Calculated properties

| Crystal | Case | Functional | Remark | Result |
|---|---|---|---|---|
| clean Cu(111) surface | reaction [C5H7O2]* + HfCp(OMe)3 → OMe* + [C5H7O2]Hf(C5H5)(OMe)2* (HfCp(OMe)3 = (cyclopentadienyl)trimethoxohafnium) at a full inhibitor layer of acetylacetone (enol) (bound by Hacac → C5H7O2* + ½ H2; 2.7 per nm²), 1.48 nm² cell, gas at 10 Pa | transition-state theory on optB88-vdW//r2SCAN+rVV10 | not checked against measurements; a higher saddle may lie on the way; an unconfirmed saddle; with estimated vibrations | Arrhenius activation energy of the reaction from the adsorbed state (250 °C) 0.91 eV; log10 of the rate constant of the reaction from the adsorbed state in s⁻¹ (250 °C) 1.8; log10 of the forward rate per site in s⁻¹, ignoring the reverse reaction (250 °C) -5.7 |
| hydroxyl-covered (-111) face of monoclinic-phase HfO2 with 2.3 singly coordinated and 2.3 bridging OH species per nm² | reaction O-[C3H9Si]* + MoO2Cl2 → O-MoOCl2(O[C3H9Si])* at a full inhibitor layer of (dimethylamino)trimethylsilane (bound by SiMe3(NMe2) + H* → SiC3H9* + C2H7N; 3.1 per nm²), less one molecule per cell,, 1.31 nm² cell, gas at 10 Pa | transition-state theory on optB88-vdW//r2SCAN+rVV10 | not checked against measurements; a higher saddle may lie on the way; the reference layer relaxed to a lower form; with estimated vibrations | Arrhenius activation energy of the reaction from the adsorbed state (400 °C) 0.80 eV; log10 of the rate constant of the reaction from the adsorbed state in s⁻¹ (400 °C) 7.2; log10 of the reverse rate constant in s⁻¹ (400 °C) 6.6; log10 of the forward rate per site in s⁻¹, ignoring the reverse reaction (400 °C) 4.2 |
| clean Ru(0001) surface | reaction CoCp2 → C10H9Co* + H* (by C-H scission; CoCp2 = bis(cyclopentadienyl)cobalt) at a full inhibitor layer of bis(dimethylamino)dimethylsilane (bound by SiMe2(NMe2)2 → SiC6H17N2* + ½ H2; 1.9 per nm²), less one molecule per cell,, 1.57 nm² cell, gas at 10 Pa | transition-state theory on optB88-vdW//r2SCAN+rVV10 | not checked against measurements; with estimated vibrations | Arrhenius activation energy of the reaction from the adsorbed state (250 °C) 0.13 eV; log10 of the rate constant of the reaction from the adsorbed state in s⁻¹ (250 °C) 11.9; log10 of the reverse rate constant in s⁻¹ (250 °C) 6.0; log10 of the reaction probability per collision (250 °C) 0.0 |
| bare TiN(100) | reaction [C6H6N]* + GaMe3 → Me* + [C6H6N]GaMe2 (GaMe3 = trimethylgallium) at a full inhibitor layer of aniline (bound by aniline → C6H6N* + ½ H2; 4.5 per nm²), less one molecule per cell,, 1.78 nm² cell, gas at 10 Pa | transition-state theory on r2SCAN+rVV10 | not checked against measurements; with estimated vibrations | Arrhenius activation energy of the reaction from the adsorbed state (250 °C) 0.89 eV; log10 of the prefactor of the reaction from the adsorbed state in s⁻¹ (250 °C) 10.6; log10 of the rate constant of the reaction from the adsorbed state in s⁻¹ (250 °C) 2.0; log10 of the reverse rate constant in s⁻¹ (250 °C) 12.4; Arrhenius activation energy of desorption of the gaseous product (250 °C) 1.31 eV; log10 of the prefactor of desorption of the gaseous product in s⁻¹ (250 °C) 19.8 |
| clean W(110) surface | reaction Ru(tmm)(CO)3 → C7H5O3Ru* + H* (by C-H scission; Ru(tmm)(CO)3 = tricarbonyl(trimethylenemethane)ruthenium) at a full inhibitor layer of ethanol (bound by EtOH → C2H5O* + ½ H2; 6.7 per nm²), 1.48 nm² cell, gas at 10 Pa | transition-state theory on optB88-vdW//r2SCAN+rVV10 | not checked against measurements; from a constrained structure, not a true saddle; the inhibitors move aside, over an unknown barrier; the top may be a constrained point on the way into the layer; with estimated vibrations | Arrhenius activation energy of the reaction from the adsorbed state (250 °C) 2.78 eV; log10 of the rate constant of the reaction from the adsorbed state in s⁻¹ (250 °C) -16.5; log10 of the reverse rate constant in s⁻¹ (250 °C) 4.3; log10 of the reaction probability per collision (250 °C) -30.1 |
| a-SiO2 with a surface OH coverage of 4.1 per nm² | reaction O-H* + Y(MeCp)3 → O-Y(MeCp)2* + MeCpH (Y(MeCp)3 = tris(methylcyclopentadienyl)yttrium) at a full inhibitor layer of (dimethylamino)trimethylsilane (bound by SiMe3(NMe2) + H* → SiC3H9* + C2H7N; 2.8 per nm²), 1.45 nm² cell, gas at 10 Pa | transition-state theory on optB88-vdW//r2SCAN+rVV10 | not checked against measurements; a spectator ligand has slipped on or left its metal; one patch of a glass that a learned potential made; the slab has a lower form; with estimated vibrations | Arrhenius activation energy of the reaction from the adsorbed state (250 °C) 3.10 eV; log10 of the rate constant of the reaction from the adsorbed state in s⁻¹ (250 °C) -18.3; log10 of the reaction probability per collision (250 °C) -27.6 |
| amorphous Si3N4 with 4.3 NH2 and 4.3 NH per nm² | reaction [C2H4S2]H* + Hf(NMe2)4 → [C2H4S2]Hf(NMe2)3* + HNMe2 (Hf(NMe2)4 = tetrakis(dimethylamido)hafnium) at a full inhibitor layer of 1,2-ethanedithiol (bound by ethanedithiol + NH2* → C2H5S2* + NH3; 3.4 per nm²), less one molecule per cell,, 1.16 nm² cell, gas at 10 Pa | transition-state theory on r2SCAN+rVV10 | not checked against measurements; its edge-sharing tetrahedra may be unusually reactive; one patch of a glass that a learned potential made; the reference layer relaxed to a lower form; the slab has a lower form; with estimated vibrations | Arrhenius activation energy of the reaction from the adsorbed state (250 °C) 0.21 eV; log10 of the prefactor of the reaction from the adsorbed state in s⁻¹ (250 °C) 13.1; log10 of the rate constant of the reaction from the adsorbed state in s⁻¹ (250 °C) 11.0; log10 of the reverse rate constant in s⁻¹ (250 °C) 8.0; log10 of the reaction probability per collision (250 °C) -0.8 |
| model native oxide of Mo: a-MoO3, 4.1 OH nm⁻² | reaction O-H* + Ru(tmm)(CO)3 → O-Ru(CO)3(tmm·H)* (Ru(tmm)(CO)3 = tricarbonyl(trimethylenemethane)ruthenium) at a full inhibitor layer of pyridine (bound by pyridine → C5H4N* + H*; 2.0 per nm²), 1.46 nm² cell, gas at 10 Pa | transition-state theory on HSE06-D3(BJ)//r2SCAN+rVV10 | not checked against measurements; a structure isn't fully relaxed; from a constrained structure, not a true saddle; one patch of a glass that a learned potential made; with estimated vibrations | Arrhenius activation energy of the reaction from the adsorbed state (250 °C) 1.20 eV; log10 of the rate constant of the reaction from the adsorbed state in s⁻¹ (250 °C) 1.6; log10 of the forward rate per site in s⁻¹, ignoring the reverse reaction (250 °C) -3.7 |
| amorphous Al2O3 with a surface F density of 7.2 nm⁻² | reaction F* + MoCl5 → Cl* + MoFCl4, 1.11 nm² cell, gas at 10 Pa | transition-state theory on r2SCAN+rVV10 | this method missed its lab check on sticking probabilities; includes a rearrangement of the surface; one patch of a glass that a learned potential made; other bonds change too; the adsorbed molecule has a nearly broken bond; the slab has a lower form; with estimated vibrations | Arrhenius activation energy of the reaction from the adsorbed state (250 °C) 0.33 eV; log10 of the prefactor of the reaction from the adsorbed state in s⁻¹ (250 °C) 12.1; log10 of the rate constant of the reaction from the adsorbed state in s⁻¹ (250 °C) 8.9; log10 of the forward rate per site in s⁻¹, ignoring the reverse reaction (250 °C) 4.1 |
| bare RuO2(110) | reaction HfCl4 → HfCl3* + Cl*, 1.18 nm² cell, gas at 10 Pa | transition-state theory on rev-vdW-DF2//r2SCAN+rVV10 | this method missed its lab check on sticking probabilities; its electronic state is in doubt; r2SCAN+rVV10's magnetism here may be an artefact | Arrhenius activation energy of the reaction from the adsorbed state (250 °C) 0.09 eV; log10 of the rate constant of the reaction from the adsorbed state in s⁻¹ (250 °C) 11.7; log10 of the reverse rate constant in s⁻¹ (250 °C) 3.2; log10 of the reaction probability per collision (250 °C) 0.0 |